First-principles data

r²SCAN ΔSCF on r²SCAN+rVV10 geometries gives an N atom (bonded to 2 C and W) of intact adsorbed W(NtBu)2(NMe2)2 on clean C54 TiSi2(001) surface (surface concentration Γ = 0.64 nm⁻²) (remark: its lab check passed, but had no case like this; the thin slab distorts; the surface is metastable, as it has a lower form; partly dissociated, with a bond stretched by over 18%; a bond of the surface opens) a binding energy of the N 1s photoemission line (zero at the Fermi level, calibrated using one measured line) of 397.65 eV.

HSE06 ΔSCF on r²SCAN+rVV10 geometries predicts that an N atom (in C10H29N5Ta; bonded to 2 C and Ta; N-C 1.45 to 1.46 Å, N-Ta 1.99 Å) of reacted Ta(NMe2)5 (split into C8H23N4Ta (on N and Si), H (on N) and C2H6N (on Si)) on beta-Si3N4 (0001) (clean surface) (surface concentration Γ = 0.67 nm⁻²) (remark: its lab check passed, but had no case like this; the surface is metastable, as it has a lower form; other products may be lower) has a N 1s core ionization energy (relative to the vacuum level of the surface with no adsorbate, calibrated using one experimental peak) of 404.49 eV and a N 1s CLS relative to the substrate component of 1.84 eV.